DFT results

2H-phase MoSe₂ (P63/mmc) with 4.17% Tc-for-Mo substitution (dopant concentration 6.7×10²⁰ cm⁻³), bulk layered crystal, periodic neutral dopants, undoped r2SCAN+rVV10 lattice, site symmetry mm2, no SOC by r²SCAN on r²SCAN+rVV10 geometries (remark: not checked against measurements; another form is close in energy, and other methods may prefer it) → computed majority-spin in-gap impurity band centroid above the valence band edge 0.66 eV, computed energy of the in-gap impurity band bottom in the majority-spin channel with respect to the valence band edge 0.50 eV, computed upper limit of the majority-spin band of impurity gap states above the valence-band maximum (VBM) 0.73 eV, fractional occupation of the majority-spin impurity band in the band gap 100 %, percentage technetium character of the dopant-induced in-gap band in the majority spin channel 28 %, proportion of the impurity-induced majority-spin gap states on the technetium atom's nearest neighbours 14 %
AlP (F-43m) with C on 1.56% of the Al sites (3.8×10²⁰ cm⁻³), periodic array of neutral dopants, at the undoped r2SCAN lattice, no spin-orbit coupling by TASK on r²SCAN geometries (remark: not checked against measurements) → computed majority-spin in-gap impurity band centroid above the valence band edge 1.76 eV, computed energy of the in-gap impurity band bottom in the majority-spin channel with respect to the valence band edge 1.53 eV, computed upper limit of the majority-spin band of impurity gap states above the valence-band maximum (VBM) 1.82 eV, fractional occupation of the majority-spin impurity band in the band gap 97 %, percentage carbon character of the dopant-induced in-gap band in the majority spin channel 25 %, proportion of the impurity-induced majority-spin gap states on the carbon atom's nearest neighbours 43 %
heavily manganese-doped GaN (P63mc, 2.78% of the gallium replaced, 1.2×10²¹ dopant atoms/cm³), periodic dopant array, charge state q = 0, cell fixed to the undoped r2SCAN lattice, local symmetry 3m, no SOC by TASK on r²SCAN geometries (remark: not checked against measurements; the valence band edge is ill-defined) → computed majority-spin in-gap impurity band centroid above the valence band edge 0.87 eV, computed energy of the in-gap impurity band bottom in the majority-spin channel with respect to the valence band edge 0.63 eV, computed upper limit of the majority-spin band of impurity gap states above the valence-band maximum (VBM) 1.12 eV, fractional occupation of the majority-spin impurity band in the band gap 67 %, percentage manganese character of the dopant-induced in-gap band in the majority spin channel 49 %, proportion of the impurity-induced majority-spin gap states on the manganese atom's nearest neighbours 31 %
bulk AlAs (F-43m) in which 1.56% of the aluminum sites are occupied by germanium (impurity density 3.4×10²⁰ cm⁻³), periodic neutral impurities, r2SCAN lattice of the undoped host, spin-orbit coupling neglected by TASK on r²SCAN geometries (remark: not checked against measurements) → computed majority-spin in-gap impurity band centroid above the valence band edge 1.99 eV, computed energy of the in-gap impurity band bottom in the majority-spin channel with respect to the valence band edge 1.74 eV, computed upper limit of the majority-spin band of impurity gap states above the valence-band maximum (VBM) 2.06 eV, fractional occupation of the majority-spin impurity band in the band gap 98 %, percentage germanium character of the dopant-induced in-gap band in the majority spin channel 31 %, proportion of the impurity-induced majority-spin gap states on the germanium atom's nearest neighbours 47 %
2H-MoS2 (P63/mmc) with Re on 2% of the Mo sites (3.7×10²⁰ cm⁻³), bulk layered crystal, periodic array of neutral dopants, at the undoped r2SCAN+rVV10 lattice, no spin-orbit coupling by LAK on r²SCAN+rVV10 geometries (remark: not checked against measurements; its carriers are neither clearly free nor bound) → computed majority-spin in-gap impurity band centroid above the valence band edge 1.02 eV, computed energy of the in-gap impurity band bottom in the majority-spin channel with respect to the valence band edge 0.95 eV, computed upper limit of the majority-spin band of impurity gap states above the valence-band maximum (VBM) 1.09 eV, fractional occupation of the majority-spin impurity band in the band gap 72 %, percentage rhenium character of the dopant-induced in-gap band in the majority spin channel 21 %, proportion of the impurity-induced majority-spin gap states on the rhenium atom's nearest neighbours 7 %
InAlP2 (P-4m2) with Ge on 6.25% of the Al sites (6.8×10²⁰ cm⁻³), ordered alloy, periodic array of neutral dopants, at the undoped r2SCAN lattice, no spin-orbit coupling by LAK on r²SCAN geometries (remark: not checked against measurements) → computed majority-spin in-gap impurity band centroid above the valence band edge 1.75 eV, computed energy of the in-gap impurity band bottom in the majority-spin channel with respect to the valence band edge 1.58 eV, computed upper limit of the majority-spin band of impurity gap states above the valence-band maximum (VBM) 1.84 eV, fractional occupation of the majority-spin impurity band in the band gap 100 %, percentage germanium character of the dopant-induced in-gap band in the majority spin channel 29 %, proportion of the impurity-induced majority-spin gap states on the germanium atom's nearest neighbours 45 %
2H-WSe₂:F (P63/mmc, 6.25% Se-site substitution, [F] = 2.0×10²¹ cm⁻³), 3D bulk layered phase, charge-neutral ordered dopants, undoped r2SCAN+rVV10 cell, dopant site with only a mirror plane (m), no spin-orbit by LAK on r²SCAN+rVV10 geometries (remark: not checked against measurements; another form is close in energy, and other methods may prefer it) → computed majority-spin in-gap impurity band centroid above the valence band edge 0.13 eV, computed energy of the in-gap impurity band bottom in the majority-spin channel with respect to the valence band edge -0.04 eV, computed upper limit of the majority-spin band of impurity gap states above the valence-band maximum (VBM) 0.27 eV, fractional occupation of the majority-spin impurity band in the band gap 100 %, percentage fluorine character of the dopant-induced in-gap band in the majority spin channel 6 %, proportion of the impurity-induced majority-spin gap states on the fluorine atom's nearest neighbours 73 %
In₂O₃ (Ia-3) doped with rhenium to 9.5×10²⁰ cm⁻³ (3.12% of the indium sites), neutral dopant in a periodic supercell, site coordinated by 6 O, undoped r2SCAN lattice parameters, site symmetry -3, without SOC by DFT (r2SCAN) (remark: not checked against measurements) → computed majority-spin in-gap impurity band centroid above the valence band edge 1.40 eV, computed energy of the in-gap impurity band bottom in the majority-spin channel with respect to the valence band edge 1.25 eV, computed upper limit of the majority-spin band of impurity gap states above the valence-band maximum (VBM) 1.48 eV, fractional occupation of the majority-spin impurity band in the band gap 100 %, percentage rhenium character of the dopant-induced in-gap band in the majority spin channel 65 %, proportion of the impurity-induced majority-spin gap states on the rhenium atom's nearest neighbours 18 %
SiC (polytype 3C, space group F-43m, dopant Mn, Si-site dopant occupancy 3.12%, concentration 1.5×10²¹ cm⁻³), periodic neutral impurities, r2SCAN lattice of the undoped host, spin-orbit coupling neglected by LAK on r²SCAN geometries (remark: not checked against measurements) → computed majority-spin in-gap impurity band centroid above the valence band edge 1.59 eV, computed energy of the in-gap impurity band bottom in the majority-spin channel with respect to the valence band edge 1.39 eV, computed upper limit of the majority-spin band of impurity gap states above the valence-band maximum (VBM) 1.73 eV, fractional occupation of the majority-spin impurity band in the band gap 33 %, percentage manganese character of the dopant-induced in-gap band in the majority spin channel 48 %, proportion of the impurity-induced majority-spin gap states on the manganese atom's nearest neighbours 26 %